r²SCAN+rVV10 predicts that polar orthorhombic Hf<sub>0.5</sub>Zr<sub>0.5</sub>O<sub>2</sub> (space group 29) with cation-site Ba at 3.12% and compensating O vacancies on 1.56% of the O sublattice (film orientation (111), biaxial strain +2%, alloy model: one Zr<sub>16</sub>Hf<sub>15</sub>BaO<sub>63</sub> SQS, domain state: single, tensor axes: 1 = long axis, 3 = P direction from the fluorite reference) (remark: not checked against measurements) has a stiffness coefficient C44 of 82 GPa, a stiffness coefficient C55 of 68 GPa and a stiffness coefficient C66 of 103 GPa.

r²SCAN+rVV10 predicts that the reaction O-H* + Hf(OtBu)4 → O-Hf(OtBu)3* + tBuOH (Hf(OtBu)4 = tetrakis(tert-butoxo)hafnium) at a full inhibitor layer of butanethiol (bound by BuSH + OH* → C4H9S* + H2O; 3.3 per nm²) on amorphous HfO<sub>2</sub> film surface with an areal OH density of 6.7/nm² (cell footprint 1.19 nm²) (remark: not checked against measurements; a surface atom is drawn up, over an unknown barrier; one patch of a glass that a learned potential made) has an energy of the adsorbed products relative to the separated reactants of 0.10 eV and an E(separated products) − E(separated reactants) of 0.52 eV.

DFT-HSE06 predicts that the Li interstitial in α-calcium fluoride (remark: the guest may have taken a host atom's site; this charge state isn't settled) has a nearest-neighbour Li–F distance, charge state -1 of 1.69 Å.

optB88-vdW//rev-vdW-DF2 gives the surface step AlF* + H* → Al* + HF* on a NiAl(110) surface terminated by both Al and Ni (remark: this method puts whole depositions too far uphill) a ΔE of reaction with adsorbates at infinite separation of 2.38 eV.

r²SCAN on r²SCAN+rVV10 geometries gives a surface Cl atom (bonded to In of the adsorbate; 2.9 Å above the adsorbate-free surface's top heavy atom) beside reacted InMe3 (split into C2H6ClIn (with Cl from the slab, with no bond to the surface) and CH3 (on Si)) on Si(111) with a full monolayer of Cl, one bound to each top Si atom (surface coverage 0.87 nm⁻²) (remark: other products may be lower) a Q<sub>Bader</sub> of Cl (ground state) of -0.66 e and a Cl Bader charge (core-hole state, incl. hole charge) of 0.07 e.

ωB97M-V//ωB97X-D3(BJ) gives gaseous GeH3(CF3) (name: (trifluoromethyl)germane) a hole-orbital RMS radius (vertical ionisation) of 1.7 Å.

rev-vdW-DF2//r²SCAN+rVV10 predicts that MoCl5 adsorbed on a full inhibitor layer of 1,3-dimethylimidazol-2-ylidene (bound by IMe + H* → C5H9N2*; 0.7 per nm²) on amorphous SiO<sub>2</sub> film surface with an areal OH density of 4.1/nm² (cell footprint 1.45 nm²) (remark: not checked against measurements; includes a rearrangement of the surface; one patch of a glass that a learned potential made; the slab has a lower form) has a molecular adsorption energy, E(surface + molecule) − E(surface) − E(molecule) of -1.89 eV.

rev-vdW-DF2 predicts that the reaction Al(Me-amd)I2* → Al(Me-amd)I* + I* on Al/Co-terminated CoAl(110) (Me-amd: N,N'-dimethylacetamidinate) (remark: this method puts whole depositions too far uphill; an adsorbate has partly split; a bond is so stretched that an adsorbate may be little more than its pieces) has a ΔE of reaction with adsorbates at infinite separation of -0.31 eV.

PBEsol on HSE06 geometries predicts that the complex formed by antisite Zn on the Ga sublattice and the H interstitial in IGZO (InGaZnO<sub>4</sub>) (P2/m) (Ga and Zn ordered in rows, charge +1, spin 1/2, about C1 symmetry, nucleus: O with 2 Ga at 1.90 to 2.14 Å and 2 Zn at 1.98 to 2.02 Å, 2.62 Å from the atom with the most spin) has an isotropic ¹⁷O hyperfine constant A<sub>iso</sub> of -3.36 MHz, a ¹⁷O anisotropic HFCC A<sub>aniso</sub> (A∥ = A<sub>iso</sub> + 2A_aniso) of -8.80 MHz, an e²qQ/h for ¹⁷O of -2.07 MHz and an integrated spin magnetization in the atom's Voronoi volume of 0.053 electrons.

PBEsol (partly with r²SCAN force constants) + T-matrix and Boltzmann transport predicts that Ta replacing Ga in β-gallium oxide (Ga_oct site, charge state +2, n<sub>def</sub> = 1 × 10²⁰ cm⁻³, scattering by free carriers not included) (remark: the same calculation in r2SCAN missed its lab check on dopants that give free carriers; the defect's scattering is probably a little low) has an average inverse relaxation time for phonon-defect scattering at 1.5 THz of 9.5 ns⁻¹, an average inverse relaxation time for phonon-defect scattering at 2 THz of 100 ns⁻¹, an average inverse relaxation time for phonon-defect scattering at 3 THz of 150 ns⁻¹, an average inverse relaxation time for phonon-defect scattering at 4 THz of 88 ns⁻¹ and an average inverse relaxation time for phonon-defect scattering at 6 THz of 86 ns⁻¹.

PBEsol + Boltzmann transport with a constant relaxation time gives La3Pd4 (R-3) (r2SCAN structure) (remark: the same calculation in r2SCAN missed its lab check on Hall coefficients for a constant mean free path; the mean Hall coefficient's sign depends on the scattering that is assumed; so anisotropic that a polycrystal's value can lie far from the mean) an ordinary R<sub>H</sub> (B ∥ a, B → 0, 295 K) of 1.02 ×10⁻¹⁰ m³/C, an ordinary part of the weak-field Hall coefficient at 295 K for H//c (R<sub>H</sub> < 0 if electron-like) of 6.85 ×10⁻¹⁰ m³/C and a direction-averaged initial slope dρ_H/dB of the ordinary Hall resistivity at 295 K (negative if electron-like) of 2.96 ×10⁻¹⁰ m³/C.

scalar-relativistic Hartree-Fock gives a two-atom system of uncharged Ru and Cs in free space (lowest electronic state found, head-on collision, vs. center-of-mass energy) (remark: not checked against measurements) a minimum interatomic separation R<sub>min</sub> in a collision at 3000 eV of 0.519 Å.

ωB97M-V//ωB97X-D3(BJ) predicts that the EI fragmentation TaF<sub>5</sub>(CO) + e⁻ → [CO]⁺ + TaF<sub>5</sub> + 2e⁻ (gas phase) (remark: not checked against measurements) has a thermochemical onset at 0 K of 14.60 eV.

rev-vdW-DF2//r²SCAN+rVV10 predicts that fluorinated α-Al<sub>2</sub>O<sub>3</sub>(0001) (15.3 bridging F/nm²) with adsorbed CH<sub>4</sub> (intact molecule, surface coverage 0.73 nm^-2) (remark: not checked against measurements) has an adsorption energy E<sub>ads</sub> (negative = exothermic) of -0.10 eV.

r²SCAN+rVV10//rev-vdW-DF2 predicts that the surface reaction cyclo[CH(O)CH<sub>2</sub>CH<sub>2</sub>CHCHCH<sub>2</sub>CH<sub>2</sub>CH](ads) → cyclo[CCH<sub>2</sub>CH<sub>2</sub>CH(O)CHCH<sub>2</sub>CH<sub>2</sub>CH](ads) + H(ads) on Rh(111) (remark: the same calculation in rev-vdW-DF2 missed its lab check; the slab's lower magnetic state isn't used) has an E<sub>TS</sub> − E<sub>IS</sub>, with the adsorbed reactant as initial state of 0.29 eV.

rev-vdW-DF2 gives the TiSi(210) surface reaction SiH<sub>3</sub>Cl* → SiH<sub>2</sub>Cl* + H* (Si-terminated slab, cell edges b < c < a) (remark: not checked against measurements) a ΔE of reaction with adsorbates at infinite separation of 0.00 eV.

DFT-PBEsol gives Y replacing Mo in α-molybdenum disilicide (I4/mmm) (remark: not checked against measurements) a lowest principal elastic dipole moment (positive sign: defect expands the lattice) of 15.7 eV, a median of the three elastic dipole tensor eigenvalues (positive when the crystal tends to expand) of 15.7 eV and a largest eigenvalue of the defect force-dipole tensor (positive when the defect expands the lattice) of 24.6 eV.

r²SCAN on r²SCAN+rVV10 geometries predicts that a vacuum-separated ZrO<sub>2</sub> (001) slab containing 8 cation planes and constructed from the non-centrosymmetric orthorhombic structure (space group Pca2_1) (polar axis along c, uptake of 2 H<sub>2</sub>O per face per 27 Å² cell, face polarity as cut) (remark: not checked against measurements) has an E<sub>rel</sub> of the parent crystal (reference: bulk monoclinic P21/c) of 50.0 meV per cation.

LC-ωPBE-D3(BJ)/SMD//B3LYP-D4 gives joint attack of aqueous HF and H<sub>3</sub>O⁺ on cluster-modeled low-k organosilicate (Si(OSiH<sub>3</sub>)(CH<sub>3</sub>)<sub>2</sub>-OSiH<sub>3</sub>) with Si-O bond rupture (1 M pre-complexed etchant, +3 explicit H2O, direct reaction, no adduct formed) (remark: this method missed its lab check; the change with temperature is unreliable) a log10 of the per-bond transition state theory rate in s⁻¹ at 80 °C with 1 M preformed etchant complex of -0.9.

PBEsol on r²SCAN geometries predicts that an extra Mo atom in amorphous HfAl2O5 (charge +1, Fermi level at mid-gap, mean over cells' lowest sites) (remark: not checked against measurements; a learned potential made the glass; charge or spin leaves the guest in some cells; the glass settled further in some cells) has a heat of solution relative to bulk Mo of 4.17 eV and a solution energy relative to an isolated Mo atom of -2.95 eV.

DFT-HSE06 gives the complex formed by F replacing C and a Si-site vacancy in 4H-silicon carbide (P6<sub>3</sub>mc) (4H polytype, charge -2, spin 1/2, on the hexagonal site of Si and the quasi-cubic site of C, about C1 symmetry, nucleus: Si with 4 C at 1.83 to 1.92 Å, 1.83 Å from the atom with the most spin) (remark: the isotropic part lacks core polarization) a ²⁹Si isotropic hyperfine coupling constant of 31.5 MHz and an A<sub>dip</sub>(²⁹Si) (A∥ = A<sub>iso</sub> + 2A_dip) of 0.92 MHz.

r²SCAN-D4//ωB97X-D3(BJ) predicts that the gas-phase dissociation GeMe3I → GeMe3 + I (remark: not checked against measurements) has a dissociation energy at 0 K of 3.14 eV.

transition-state theory on optB88-vdW//r²SCAN+rVV10 predicts that the reaction OH* + EtOH → OEt* + H2O (EtOH = ethanol) on amorphous TiO<sub>2</sub> film surface with an areal OH density of 4.1/nm² (surface cell area 1.46 nm², p = 10 Pa) (remark: not checked against measurements; one patch of a glass that a learned potential made) has an E<sub>a</sub>,des of the gaseous product at 250 °C (Arrhenius) of 0.58 eV and a log10[k<sub>des</sub>(product) (s⁻¹)] at 250 °C of 10.4.

LDA on r²SCAN+rVV10 geometries gives an MFM capacitor at V = 0 (film: Pca21 Hf<sub>0.5</sub>Zr<sub>0.5</sub>O<sub>2</sub> (001), both electrodes: TiN (111) with Ti termination) (8 cation planes thick, ordered alloy, rock-salt TiN strained to fit the film, abrupt single-domain model, polarization counted from cubic fluorite, with 1 O removed for each outermost cation at its top interface) (remark: not checked against measurements; a band edge is near the Fermi level in r2SCAN+rVV10, so carriers may spill into the film) an up-minus-down polarization difference in n-type SBH, averaged over both electrodes of -0.21 eV.